Simulation summary

When Mn3OF5 (space group P-1) is calculated with r2SCAN+U, the mean Bader basin volume (Mn) is 9.3 Å³, the mean Bader basin volume (O) is 14.3 Å³ and the mean Bader basin volume (F) is 13.5 Å³.

When Sr2YPd4Sn3 (space group P-4m2) is calculated with DFT-r2SCAN, the mean Bader basin volume (Sr) is 20.1 Å³, the mean Bader basin volume (Y) is 17.3 Å³, the mean Bader basin volume (Pd) is 26.1 Å³ and the mean Bader basin volume (Sn) is 26.1 Å³.

We ran DFT-r2SCAN on Cr2FeCo9 (space group P4/mmm) and found that its mean Bader basin volume (Cr) is 9.8 Å³, its mean Bader basin volume (Fe) is 10.5 Å³ and its mean Bader basin volume (Co) is 11.4 Å³.

When TcCl2F5 (space group P-1) is calculated with r2SCAN+rVV10, the mean Bader basin volume (Tc) is 9.5 Å³, the mean Bader basin volume (Cl) is 27.7 Å³ and the mean Bader basin volume (F) is 15.4 Å³.

When SrCu4As2 (space group R-3m) is calculated with DFT-r2SCAN, the mean Bader basin volume (Sr) is 18.7 Å³, the mean Bader basin volume (Cu) is 12.9 Å³ and the mean Bader basin volume (As) is 23.7 Å³.

We ran r2SCAN+rVV10 on Li2Tl3NpSe6 (space group C2/m) and found that its mean Bader basin volume (Li) is 4.1 Å³, its mean Bader basin volume (Tl) is 26.3 Å³, its mean Bader basin volume (Np) is 19.4 Å³ and its mean Bader basin volume (Se) is 32.7 Å³.

We ran r2SCAN+rVV10 on Cu3TiTe4 (space group P-43m) and found that its mean Bader basin volume (Cu) is 16.1 Å³, its mean Bader basin volume (Ti) is 11.2 Å³ and its mean Bader basin volume (Te) is 35.4 Å³.

We ran DFT-r2SCAN on RbLi6NbO6 (space group R-3m) and found that its mean Bader basin volume (Rb) is 21.3 Å³, its mean Bader basin volume (Li) is 2.9 Å³, its mean Bader basin volume (Nb) is 9.0 Å³ and its mean Bader basin volume (O) is 15.7 Å³.